- gamma-InSe (R3m): r2SCAN+rVV10 In RMS displacement per axis at 0 K 0.044 Å, Se RMS displacement per axis at 0 K 0.047 Å